Relaxed structures from a DFT study of these cases:
- H2O adsorbed on a full inhibitor layer of isopropanol (bound by iPrOH + OH* → C3H7O* + H2O; 5.0 per nm²) on amorphous HfO2 with 6.7 OH per nm²
- the reaction C3H7O* + H2O → iPrOH + OH* at a full inhibitor layer of isopropanol (bound by iPrOH + OH* → C3H7O* + H2O; 5.0 per nm²) on amorphous HfO2 with 6.7 OH per nm²

They can include metastable forms and reference structures, such as a clean host or a free molecule. Learned potentials proposed many of the starting structures, and made any amorphous part.

A slab (C18H52Hf28O64), relaxed in r2SCAN+rVV10 with the first 49 atoms held:
162
Lattice="11.0452 0 0 -0.3012 10.8186 0 0 0 32.5" pbc="T T F"
H 3.936 6.808 6
O 4.147 7.473 6.655
H 0.503 1.544 7.021
H 2.618 3.776 7.005
O 1.034 0.885 7.479
O 1.971 3.436 7.627
H 6.892 8.544 7.691
O 1.544 9.102 7.869
O 9.528 8.735 8.066
Hf 3.057 7.979 8.209
H 4.377 10.627 8.22
O 2.018 6.307 8.3
O 4.565 9.685 8.312
O 6.901 8.257 8.61
Hf -0.088 9.996 8.559
O 10.165 4.413 8.75
Hf 2.333 1.742 8.914
O 4.261 1.958 8.916
Hf 1.026 4.792 8.981
H 6.879 6.044 8.958
O 9.872 0.572 9.287
O 6.962 5.309 9.578
O 7.571 2.533 9.751
Hf 8.725 8.243 9.782
O 1.72 0.124 9.932
Hf 5.617 9.168 10.042
O 1.548 3.061 10.13
Hf 8.717 4.309 10.109
O 3.958 7.954 10.117
Hf 5.618 2.347 10.356
O 9.403 6.454 10.389
O 10.53 9.066 10.431
O 5.564 0.263 10.567
Hf 8.797 1.012 10.78
O 7.66 9.826 10.836
O 0.983 5.385 10.872
O 5.046 4.194 10.951
O 6.887 7.56 10.973
O 9.74 2.813 11.216
Hf 6.206 5.764 11.69
O 1.466 8.172 11.661
Hf 0.733 10.249 11.7
Hf -0.152 6.857 11.828
Hf 0.517 3.438 11.92
O 7.726 4.499 11.956
O 4.279 2.079 12.061
O 6.846 1.814 12.203
Hf 3.387 7.977 12.179
O 5.192 9.052 12.168
O 9.95 0.169 12.269
O 0.976 1.479 12.339
O 4.159 6.109 12.34
O 10.275 5.025 12.569
O 2.802 10.191 12.577
Hf 5.151 0.298 12.666
Hf 4.016 4.006 12.739
O 9.407 8.112 12.766
Hf 7.376 8.656 12.765
O 2.088 3.865 13.177
O 6.757 6.84 13.452
O 6.678 10.428 13.508
Hf 7.426 3.121 13.624
O 5.715 4.212 13.669
O 0.452 9.91 13.724
O 0.427 6.851 13.846
Hf 10.771 1.062 13.983
O -0.081 3.144 14.231
O 3.092 8.099 14.237
O 8.835 1.732 14.295
Hf 10.198 5.139 14.543
O 4.456 0.082 14.605
Hf 10.139 8.594 14.701
O 8.245 4.685 14.844
Hf 2.234 10.117 14.799
O 7.945 8.742 14.87
O 6.482 1.819 15.028
H 5.032 8.165 15.009
O 1.551 1.201 15.074
H 5.684 4.829 15.116
O 3.173 5.103 15.112
Hf 7.907 0.131 15.153
Hf 1.827 3.335 15.192
Hf 1.934 6.784 15.295
O 9.628 10.517 15.393
O 3.815 2.775 15.493
Hf 7.405 6.624 15.495
O 9.475 6.822 15.458
O 0.726 5.097 15.784
O 5.529 7.934 15.815
O 0.995 8.561 15.802
O 5.807 5.241 16.028
Hf 4.94 1.309 16.175
H 4.838 7.473 16.337
O 3.037 10.691 16.792
O 6.743 0.093 16.895
Hf 4.065 4.596 16.962
O 3.269 6.751 16.955
H 10.42 3.428 17.095
H 7.675 3.695 17.1
H 7.427 9.131 17.22
H 0.278 10.561 17.202
O 2.207 3.537 17.306
O 7.689 6.788 17.455
H 10.521 7.16 17.535
H 0.212 1.933 17.572
H 7.83 2.042 17.719
O 5.186 2.841 17.657
H 3.177 7.21 17.793
C 6.973 9.923 17.824
H 2.391 1.332 17.865
C -0.064 2.941 17.895
C 2.563 0.254 17.956
C 7.595 3.068 17.99
H 4.991 9.132 18.038
H 9.201 0.083 18.104
H 9.025 5.39 18.129
C 0.919 10.378 18.063
H 1.044 9.299 18.165
C 1.182 3.717 18.298
H 0.943 4.787 18.349
C 8.67 6.398 18.395
C 9.889 7.317 18.406
H 9.581 8.364 18.418
C 6.222 3.197 18.602
C 5.883 9.278 18.645
H 10.312 2.837 18.749
H 8.328 3.408 18.721
C 8.057 10.534 18.698
H 6.071 4.253 18.834
O 4.089 5.16 18.863
H 6.237 8.302 18.979
H 0.408 10.752 18.956
H 4.329 0.486 19.186
H 2.035 6.943 19.209
C 3.06 10.809 19.217
H 7.972 0.535 19.301
H 10.488 7.133 19.302
H 3.218 9.737 19.351
H 8.438 9.771 19.379
H 5.624 9.878 19.519
H 4.571 7.002 19.599
H 6.15 1.353 19.731
H 1.664 2.142 19.697
C 1.67 3.231 19.655
H 7.111 5.769 19.742
C 8.046 6.326 19.781
C 6.032 2.425 19.891
H 2.678 3.589 19.852
C 3.972 6.121 19.88
H 2.825 0.366 20.091
C 2.529 6.579 20.112
H 7.831 7.328 20.162
H 5.036 2.609 20.295
H 1.001 3.595 20.438
H 1.926 5.756 20.497
H 8.72 5.834 20.489
H 6.771 2.741 20.632
H 2.51 7.388 20.847
H 5.558 5.218 21.055
C 4.535 5.566 21.185
H 3.927 4.723 21.523
H 4.527 6.33 21.966

A slab (C18H52Hf28O64), relaxed in r2SCAN+rVV10 with the first 49 atoms held:
162
Lattice="11.0452 0 0 -0.3012 10.8186 0 0 0 32.5" pbc="T T F"
H 3.936 6.808 6
O 4.147 7.473 6.655
H 0.503 1.544 7.021
H 2.618 3.776 7.005
O 1.034 0.885 7.479
O 1.971 3.436 7.627
H 6.892 8.544 7.691
O 1.544 9.102 7.869
O 9.528 8.735 8.066
Hf 3.057 7.979 8.209
H 4.377 10.627 8.22
O 2.018 6.307 8.3
O 4.565 9.685 8.312
O 6.901 8.257 8.61
Hf -0.088 9.996 8.559
O 10.165 4.413 8.75
Hf 2.333 1.742 8.914
O 4.261 1.958 8.916
Hf 1.026 4.792 8.981
H 6.879 6.044 8.958
O 9.872 0.572 9.287
O 6.962 5.309 9.578
O 7.571 2.533 9.751
Hf 8.725 8.243 9.782
O 1.72 0.124 9.932
Hf 5.617 9.168 10.042
O 1.548 3.061 10.13
Hf 8.717 4.309 10.109
O 3.958 7.954 10.117
Hf 5.618 2.347 10.356
O 9.403 6.454 10.389
O 10.53 9.066 10.431
O 5.564 0.263 10.567
Hf 8.797 1.012 10.78
O 7.66 9.826 10.836
O 0.983 5.385 10.872
O 5.046 4.194 10.951
O 6.887 7.56 10.973
O 9.74 2.813 11.216
Hf 6.206 5.764 11.69
O 1.466 8.172 11.661
Hf 0.733 10.249 11.7
Hf -0.152 6.857 11.828
Hf 0.517 3.438 11.92
O 7.726 4.499 11.956
O 4.279 2.079 12.061
O 6.846 1.814 12.203
Hf 3.387 7.977 12.179
O 5.192 9.052 12.168
O 9.961 0.175 12.263
O 0.992 1.482 12.335
O 4.163 6.112 12.333
O 10.268 5.029 12.562
O 2.805 10.183 12.586
Hf 5.155 0.296 12.662
Hf 4.019 4.002 12.75
O 9.4 8.119 12.763
Hf 7.367 8.649 12.765
O 2.085 3.891 13.17
O 6.767 6.838 13.456
O 6.694 10.434 13.491
Hf 7.438 3.136 13.608
O 5.731 4.229 13.65
O 0.457 9.919 13.717
O 0.402 6.859 13.851
Hf 10.784 1.073 13.976
O -0.075 3.15 14.205
O 8.849 1.758 14.278
O 3.11 8.085 14.272
Hf 10.18 5.143 14.535
O 4.48 0.054 14.605
Hf 10.139 8.603 14.691
O 8.235 4.701 14.84
Hf 2.235 10.115 14.796
O 7.946 8.755 14.885
O 6.497 1.814 15.022
H 5.687 4.89 15.036
Hf 7.922 0.15 15.122
O 1.551 1.215 15.079
O 3.184 5.159 15.083
Hf 1.833 3.35 15.174
H 4.747 7.895 15.246
O 3.83 2.797 15.347
Hf 1.897 6.778 15.311
O 9.635 10.531 15.374
Hf 7.402 6.666 15.511
O 9.474 6.834 15.468
O 0.709 5.061 15.764
O 0.987 8.595 15.786
O 5.79 5.321 15.945
O 5.513 7.995 15.855
H 5.604 8.95 16.003
Hf 4.909 1.368 16.122
O 3.045 10.739 16.776
O 6.423 10.757 16.833
H 7.668 3.758 16.899
Hf 4.09 4.714 16.944
H 10.583 3.303 17.149
O 2.853 6.542 17.123
O 2.295 3.564 17.289
H 7.593 9.121 17.316
H 0.309 10.485 17.297
H 7.812 2.06 17.361
O 7.71 6.755 17.492
H 10.104 7.984 17.528
O 5.201 2.887 17.587
C 7.634 3.064 17.736
H 9.272 0.305 17.789
H 2.341 1.36 17.828
H 9.349 5.551 17.786
C 7.127 9.961 17.844
C 2.589 0.301 17.95
H 0.312 1.944 17.992
H 2.818 6.989 17.969
C 0.064 3.005 18.059
C 1.002 10.338 18.126
H 1.049 4.9 18.237
H 1.203 9.269 18.208
C 1.311 3.836 18.305
C 8.822 6.383 18.283
H 5.36 8.836 18.34
H 8.44 3.311 18.425
C 6.316 3.182 18.462
C 9.824 7.515 18.469
C 8.237 10.757 18.513
H 6.199 4.228 18.737
O 4.463 5.346 18.769
C 6.169 9.364 18.845
H 10.417 3.134 18.893
H 10.741 7.13 18.927
H 0.515 10.672 19.046
H 4.376 0.729 19.081
H 8.158 0.78 19.084
H 9.417 8.275 19.137
C 3.464 0.143 19.174
H 8.774 10.103 19.199
H 3.4 7.874 19.329
H 3.431 9.916 19.317
H 6.716 8.638 19.448
H 6.282 1.302 19.538
H 5.747 10.118 19.508
H 7.643 5.108 19.586
H 5.575 6.807 19.618
C 6.208 2.37 19.735
C 1.884 3.534 19.679
C 8.373 5.909 19.659
H 1.999 2.458 19.82
H 2.856 4.007 19.799
C 4.697 6.198 19.86
H 2.942 0.488 20.07
C 3.514 7.129 20.121
H 5.254 2.565 20.227
H 9.229 5.55 20.237
H 2.589 6.553 20.217
H 7.916 6.735 20.212
H 7.013 2.64 20.424
H 1.209 3.908 20.453
H 5.857 4.739 20.968
H 3.661 7.692 21.045
C 5.006 5.399 21.122
H 4.148 4.793 21.421
H 5.249 6.076 21.944

A slab (C15H44Hf28O63), relaxed in r2SCAN+rVV10 with the first 49 atoms held:
150
Lattice="11.0452 0 0 -0.3012 10.8186 0 0 0 32.5" pbc="T T F"
H 3.936 6.808 6
O 4.147 7.473 6.655
H 0.503 1.544 7.021
H 2.618 3.776 7.005
O 1.034 0.885 7.479
O 1.971 3.436 7.627
H 6.892 8.544 7.691
O 1.544 9.102 7.869
O 9.528 8.735 8.066
Hf 3.057 7.979 8.209
H 4.377 10.627 8.22
O 2.018 6.307 8.3
O 4.565 9.685 8.312
O 6.901 8.257 8.61
Hf -0.088 9.996 8.559
O 10.165 4.413 8.75
Hf 2.333 1.742 8.914
O 4.261 1.958 8.916
Hf 1.026 4.792 8.981
H 6.879 6.044 8.958
O 9.872 0.572 9.287
O 6.962 5.309 9.578
O 7.571 2.533 9.751
Hf 8.725 8.243 9.782
O 1.72 0.124 9.932
Hf 5.617 9.168 10.042
O 1.548 3.061 10.13
Hf 8.717 4.309 10.109
O 3.958 7.954 10.117
Hf 5.618 2.347 10.356
O 9.403 6.454 10.389
O 10.53 9.066 10.431
O 5.564 0.263 10.567
Hf 8.797 1.012 10.78
O 7.66 9.826 10.836
O 0.983 5.385 10.872
O 5.046 4.194 10.951
O 6.887 7.56 10.973
O 9.74 2.813 11.216
Hf 6.206 5.764 11.69
O 1.466 8.172 11.661
Hf 0.733 10.249 11.7
Hf -0.152 6.857 11.828
Hf 0.517 3.438 11.92
O 7.726 4.499 11.956
O 4.279 2.079 12.061
O 6.846 1.814 12.203
Hf 3.387 7.977 12.179
O 5.192 9.052 12.168
O 9.963 0.181 12.261
O 0.997 1.489 12.344
O 4.174 6.125 12.349
O 10.265 5.034 12.566
O 2.792 10.207 12.574
Hf 5.147 0.296 12.659
Hf 4.046 3.961 12.817
O 9.409 8.12 12.803
Hf 7.368 8.65 12.768
O 2.076 4.014 13.147
O 6.786 6.852 13.467
O 6.703 10.434 13.499
Hf 7.451 3.158 13.575
O 5.793 4.329 13.638
O 0.444 9.926 13.725
O 0.435 6.83 13.86
Hf 10.763 1.073 13.975
O -0.056 3.151 14.167
O 3.02 8.128 14.244
O 8.842 1.773 14.3
Hf 10.262 5.128 14.544
O 4.46 0.046 14.599
Hf 10.15 8.629 14.725
O 8.301 4.721 14.836
Hf 2.232 10.121 14.782
O 3.853 2.779 14.868
O 7.904 8.704 14.931
O 6.485 1.855 14.95
H 5.648 5.152 14.969
Hf 7.865 0.183 15.143
O 1.523 1.234 15.068
Hf 1.881 3.335 15.091
O 3.236 5.234 15.13
Hf 1.913 6.803 15.309
O 9.584 10.528 15.375
Hf 7.562 6.63 15.456
O 9.592 6.83 15.53
O 0.763 4.992 15.804
O 0.975 8.625 15.807
O 5.777 5.59 15.875
H 5.29 8.52 15.905
Hf 4.844 1.477 15.997
H 7.97 3.31 16.618
O 6.504 0.072 16.735
O 3.268 0.139 16.797
Hf 4.166 4.928 16.964
C 5.234 8.674 16.989
O 2.58 3.488 17.152
O 2.77 6.584 17.195
H 4.237 9.064 17.2
O 5.338 3.101 17.322
H 7.272 9.212 17.26
H 1.635 1.153 17.51
O 7.687 6.767 17.46
H 5.369 7.719 17.494
H 9.638 8.605 17.532
C 6.287 9.645 17.468
H 7.893 1.81 17.592
C 7.812 2.899 17.612
H 1.881 3.78 17.747
H 0.763 9.574 17.691
H 9.594 6.103 17.845
C 2.39 0.459 17.899
H 2.699 7.081 18.011
C 6.483 3.346 18.195
H 8.607 3.277 18.261
H 6.539 4.429 18.317
C 8.823 6.74 18.305
C 1.371 10.06 18.445
C 9.423 8.126 18.489
H 3.762 1.963 18.677
O 4.578 5.503 18.789
H 2.094 9.332 18.825
C 3.154 1.132 19.025
H 10.364 8.067 19.041
H 8.741 8.774 19.047
C 6.207 9.894 18.958
H 3.677 8.08 19.247
H 5.235 10.308 19.227
H 0.738 10.365 19.283
H 6.989 10.582 19.285
H 6.164 1.619 19.43
H 3.792 0.411 19.541
C 6.221 2.701 19.539
H 6.339 8.95 19.491
H 8.009 5.174 19.57
C 8.479 6.152 19.668
H 5.749 6.898 19.663
H 2.449 1.53 19.76
C 4.822 6.352 19.882
H 5.288 3.06 19.968
C 3.706 7.371 20.075
H 7.036 2.929 20.231
H 7.793 6.809 20.21
H 2.737 6.871 20.173
H 9.384 6.041 20.271
H 3.872 7.958 20.981
H 5.898 4.893 21.062
C 5.032 5.545 21.153
H 4.152 4.93 21.36
H 5.196 6.212 22.002
